First-principles data

monoclinic zirconium oxide in P21/c, no. 14, oxygen-site vacancy complexed with a substitutional tantalum impurity at the zirconium site (V_O–Ta_Zr), charge 0, spin 1/2, on the O site with 4 Zr at a mean 2.21 Å, about C1 symmetry, nucleus: Zr with 7 O at 2.05 to 2.27 Å, 3.42 Å from the atom with the most spin by DFT-HSE06 (remark: hardly checked against measurements for such a metal; the isotropic part is numerically unsure by about 3 MHz; the isotropic part lacks core polarization) → A(⁹¹Zr) principal value (smallest in magnitude) -7.28 MHz, ⁹¹Zr principal hyperfine coupling constant of intermediate magnitude -8.14 MHz, zirconium-91 principal hyperfine coupling (largest in magnitude) -8.77 MHz
amorphous In-Ga-Zn oxide (In:Ga:Zn = 1:4:1), O atom (bonded to 1 In and 2 Ga; 2.91 Å from the defect) at interstitial H (charge +1; as a hydroxyl; nearest metals Ga at 2.3 Å, Ga at 2.4 Å, Ga at 2.7 Å, Ga at 3.0 Å and Ga at 3.0 Å) by DFT-r2SCAN (remark: not checked against measurements; a learned potential made the glass; without the cell's charged background, about 0.2 eV higher per unit of positive charge; with the core hole its sign may differ) → initial-state O 1s binding energy relative to the average for oxygen in the defect-free film 0.00 eV, defect-induced initial-state shift in the O 1s binding energy of the same atom 0.04 eV
orthorhombic Hf0.5Zr0.5O2 slab between the (111) surfaces of two TiN electrodes, with a further 5.6 O atoms per square nanometre, O atom (bonded to 3 Ti at 2.18 to 2.19 Å and 2 Zr at 2.27 to 2.36 Å; 2.9 Å from the defect's centre; 1.3 Å outside the electrode's outer plane that the polarization points away from) at H on O's site (1.2 Å outside the electrode's outer plane that the polarization points away from) in a stack by LAK ΔSCF on r²SCAN geometries (remark: atoms' shifts narrowly missed their lab check; one small model of the interface; the oxide has a head-to-head domain wall) → O 1s binding energy shift with respect to the same atom without the defect 0.05 eV
amorphous In-Ga-Zn-O (In:Ga:Zn = 1:3:2), Ga atom (bonded to 4 O; 3.15 Å from the defect) at an O vacancy holding one H (charge +1; as H on metal; the missing O was bonded to 2 Ga and 1 Zn; nearest metals Ga at 1.8 Å, Zn at 2.0 Å, Ga at 2.8 Å, Zn at 3.3 Å and Ga at 3.5 Å) by HSE06 on r²SCAN geometries (remark: such values missed their lab check; a learned potential made the glass; includes a lasting rearrangement of the glass) → NQCC C_Q for Ga-71 14.2 MHz
c-boron nitride, hydrogen in an interstitial position complexed with a substitutional carbon impurity at the nitrogen site (H_i–C_N), charge 0, Cs symmetry, atom: the defect's C, with 1 H and 4 B as neighbours by DFT-r2SCAN → on-site force constant along the stiffest axis (all other atoms fixed) 64.9 eV/Å², on-site IFC (intermediate axis, other atoms fixed) 46.7 eV/Å², on-site force constant along the softest direction (all other atoms fixed) 21.4 eV/Å²
hafnium dioxide (HfO2) in Pca21, no. 29, substitutional fluorine impurity at the oxygen site complexed with a substitutional aluminum impurity at the hafnium site (F_O–Al_Hf), charge +1, spin 1/2, on the O site with 3 Hf at a mean 2.10 Å, about C1 symmetry, nucleus: Hf with 7 O at 2.01 to 2.30 Å, 2.3 Å from the atom with the most spin by DD-PBE0 on HSE06 geometries (remark: a lower, rearranged state exists; the electron may be partly the host's own) → spin density integrated over the atom's Voronoi cell -0.007 electrons
adsorbate-free Cu(111), C atom (bonded to N and 3 C; one of 2 alike) of intact adsorbed W(NtBu)2(NMe2)2, surface coverage 0.67 nm⁻² by PBEsol ΔSCF on r²SCAN+rVV10 geometries (remark: its lab check passed, but had no case like this) → C 1s core-level binding energy (CLBE, Fermi-level reference, aligned to one measured peak) 286.28 eV
hydroxylated cubic bixbyite In2O3(111) (3.4 bridging OH/nm²), surface O atom (bonded to H and In, and to Mg of the adsorbate; 0.7 Å above the adsorbate-free surface's top heavy atom) beside the adsorbed product of the step O-H* + MgCp2 → O-Mg(C5H5)* + CpH, surface coverage 0.56 nm⁻² by r²SCAN ΔSCF on r²SCAN+rVV10 geometries (remark: its lab check passed, but had no case like this; the product may have lower forms) → O 1s BE (vs. E_vac of the adsorbate-free surface, one-point calibration to experiment) 535.82 eV, ΔE_B(O 1s) relative to the substrate line 1.95 eV, O 1s XPS shift due to initial-state effects, measured from the substrate's own peak 0.35 eV, core-hole screening contribution to the O 1s BE shift relative to the substrate signal 1.60 eV
bond cleavage in HCOOH* to yield CHOH* and O* on Rh(111) with an acetylacetonate adlayer of 1.3 ligands nm⁻², 1.57 nm² cell, acac: acetylacetonate by harmonic transition-state theory on optB88-vdW//rev-vdW-DF2 (remark: the same calculation in rev-vdW-DF2 missed its lab check on clean surfaces' barriers; the barrier may be too high, as the path starts above the reactants' lowest state) → decadic logarithm of the forward rate coefficient in s⁻¹ at 200 °C 1.0, decadic logarithm of the forward rate coefficient in s⁻¹ at 300 °C 2.9, decadic logarithm of the forward rate coefficient in s⁻¹ at 400 °C 4.3, 300 °C reverse rate constant per site at unit coverages, log10(k/s⁻¹) 4.2
ruthenium metal (Ru) in Fm-3m, no. 225, under (111)[11-2] shear, all other stress components relaxed by DFT-r2SCAN → Ru–Ru distance for the most elongated Ru–Ru neighbor pair under 0% shear strain 2.676 Å, Ru–Ru distance for the most elongated Ru–Ru neighbor pair under 1.4% shear strain 2.692 Å, Ru–Ru distance for the most elongated Ru–Ru neighbor pair under 3.5% shear strain 2.717 Å, Ru–Ru distance for the most elongated Ru–Ru neighbor pair under 7% shear strain 2.762 Å
Ge-O bond rupture in the SiGe-oxide model cluster Ge(OH)3-OSiH3 by the F⁻ anion in aqueous media, extra explicit waters: 2, etchant: 1 M, mechanism: associative by r²SCAN-D4/SMD//B3LYP-D4 (remark: this method missed its lab check) → ΔG(separated reactants → reactant complex) at 25 °C -7.9 kJ/mol, G(TS1) − G(separated reactants) for Ge–F formation at 25 °C 0.3 kJ/mol, ΔG_IM relative to the sum of the isolated reactants (adduct intermediate, T = 25 °C) -18.4 kJ/mol, Gibbs energy at 25 °C of the second transition state, where the germanium–oxygen bond breaks, referenced to infinitely separated reactants 29.0 kJ/mol, G_rel of the product complex (25 °C, reference: infinitely separated reactants) -7.3 kJ/mol
amorphous Ga-Zn oxide (Ga:Zn = 1:2), Zn atom (bonded to 4 O; 3.91 Å from the defect) (the lower in coupling of 2 such) at an O vacancy (charge +2; the missing O was bonded to 1 Ga and 3 Zn; nearest metals Ga at 2.1 Å, Zn at 2.3 Å, Zn at 2.4 Å, Zn at 2.5 Å and Zn at 3.2 Å) by HSE06 on r²SCAN geometries (remark: such values missed their lab check; a learned potential made the glass) → C_Q(⁶⁷Zn) -9.5 MHz